First-principles data

With PBEsol+DMFT, we obtain for Sb(V) in MoVSe3Te (#156) (1 out of 4) a highest long-lived on-site d-electron moment in the paramagnetic (PM) phase of 0.734 μB and a largest instantaneous d-shell magnetic moment of 1.956 μB.